{"formula": "Mn2Cl3F", "sg": "C2/m, monoclinic", "xc": "hybrid DFT (HSE06)", "calculated minimum vertical gap between the valence and conduction bands [eV]": 4.94}
{"formula": "Cs2CdSnSe4", "sg": "I-42m, tetragonal", "xc": "hybrid DFT (HSE06)", "calculated electronic band gap [eV]": 2.68}
{"formula": "BaCa2ZnS4", "sg": "Cmcm, orthorhombic", "xc": "DFT (r2SCAN)", "K0 [GPa]": 55}
{"formula": "MgGaAl14", "sg": "Amm2", "xc": "DFT (r2SCAN)", "real permittivity ε′ at 633 nm": -61, "ε2 at 633 nm": 17}
{"formula": "LaNiN", "sg": "P4_2/mmc, tetragonal", "xc": "DFT (r2SCAN)", "(ρλ)_max (worst transport axis) [×10⁻¹⁶ Ω m²]": 47.9}
{"formula": "LaMoO4F", "sg": "C2/m, monoclinic", "xc": "r2SCAN shifted to the HSE06 gap", "real part of the refractive index for E ∥ b at 589 nm": 1.79, "refractive index n at 589 nm for polarisation normal to (100)": 1.85, "refractive index for 589 nm light polarised parallel to the c-axis": 1.88}
{"formula": "Ca2GaSn", "sg": "P2_1/m, monoclinic", "xc": "DFT (r2SCAN)", "average interband ε₂ between 800 and 2500 nm": 8.3}
{"formula": "AgZnSb", "sg": "Aem2", "xc": "DFT (r2SCAN)", "(ρλ)_max (worst transport axis) [×10⁻¹⁶ Ω m²]": 151}
{"formula": "Ni5Cu6", "sg": "C2/m", "xc": "DFT (r2SCAN)", "average Bader charge of Ni [e]": -0.03, "average Bader charge of Cu [e]": 0.03}
{"formula": "C16H32CuN14O6", "sg": "P-1, triclinic", "xc": "r2SCAN+rVV10", "electron density-of-states effective mass [m0]": 13, "effective density of states for electrons at T = 300 K [per cm³]": 1.2e+21, "energy offset of the next same-spin conduction band [eV]": 0.69, "opposite-spin CB edge relative to the overall CB minimum [eV]": 0.71, "density of states effective mass of holes [m0]": 14, "hole effective density of states (Nv) at 300 K [per cm³]": 1.3e+21}
{"formula": "Ni3AuBi8", "sg": "R-3", "xc": "DFT (r2SCAN)", "average Bader charge of Ni [e]": -0.25, "average Bader charge of Au [e]": -0.66, "average Bader charge of Bi [e]": 0.18}
{"formula": "Ti5Ta2Mo5", "sg": "C2/m", "xc": "DFT (r2SCAN)", "Fermi-level density of states [per eV per atom]": 1.24}
{"formula": "VCoRuIr", "sg": "Pmmm, orthorhombic", "xc": "DFT (r2SCAN)", "calculated electronic band gap [eV]": 0.00}
{"formula": "Zr3GaC", "sg": "Cmcm, orthorhombic", "xc": "DFT (r2SCAN)", "nearest-neighbour bond length d(Zr–C) [Å]": 2.30, "nearest-neighbour bond length d(Zr–Ga) [Å]": 2.85}
{"formula": "3R-MoSeS", "xc": "r2SCAN+rVV10", "average Bader charge of Mo [e]": 1.19, "average Bader charge of Se [e]": -0.49, "average Bader charge of S [e]": -0.70}
{"formula": "Ti5Te", "sg": "P-62m", "xc": "DFT (r2SCAN)", "calculated electronic band gap [eV]": 0.00}
{"formula": "Na2CrCl6", "sg": "P21/c", "xc": "hybrid DFT (HSE06)", "calculated electronic band gap [eV]": 1.28}
{"formula": "BaTm2CoO5", "sg": "Pnma, orthorhombic", "xc": "r2SCAN+U", "ΔEf [eV atom⁻¹]": -3.23}
{"formula": "LaPdSb", "sg": "P63mc", "xc": "r2SCAN+rVV10", "optical absorption per unit volume of a small spherical particle in water between 400 and 700 nm [μm²/μm³]": 15, "optical absorption per unit volume of a small spherical particle in water between 700 and 1350 nm [μm²/μm³]": 2.0}
{"formula": "B2 PbTe", "xc": "r2SCAN+rVV10", "real permittivity ε′ at 633 nm": 34, "ε2 at 633 nm": 35}
{"formula": "Sc4AsPTe2", "sg": "P2/m, monoclinic", "xc": "DFT (r2SCAN)", "optical absorption per unit volume of a small spherical particle in water between 400 and 700 nm [μm²/μm³]": 12, "optical absorption per unit volume of a small spherical particle in water between 700 and 1350 nm [μm²/μm³]": 9.4}
{"formula": "Tb3Rh3Ga8", "sg": "Immm, orthorhombic", "xc": "DFT (r2SCAN)", "nearest-neighbour bond length d(Rh–Ga) [Å]": 2.53, "nearest-neighbour bond length d(Tb–Rh) [Å]": 2.96, "nearest-neighbour bond length d(Tb–Ga) [Å]": 3.03}
{"formula": "Rb2ThTeO6", "sg": "Fm-3m, cubic", "xc": "DFT (r2SCAN)", "ΔEf [eV atom⁻¹]": -2.34}
{"formula": "ScHf2In3", "sg": "P4/mmm, tetragonal", "xc": "DFT (r2SCAN)", "number of electrons in occupied 3d states per Sc atom": 1.9, "EF-referenced center of mass of the occupied Sc 3d partial DOS [eV]": -1.41, "number of electrons in occupied 5d states per Hf atom": 3.1, "EF-referenced center of mass of the occupied Hf 5d partial DOS [eV]": -1.79, "number of electrons in occupied 5s states per In atom": 1.0, "EF-referenced center of mass of the occupied In 5s partial DOS [eV]": -6.22}